Simulation summary

1. hexagonal Ge₃Si₃N₈ [#174], bismuth-on-germanium substitution (BiGe), 1 in 6: PET-OMat-S+D3(BJ) (machine-learned potential) substitutional energy 4.97 eV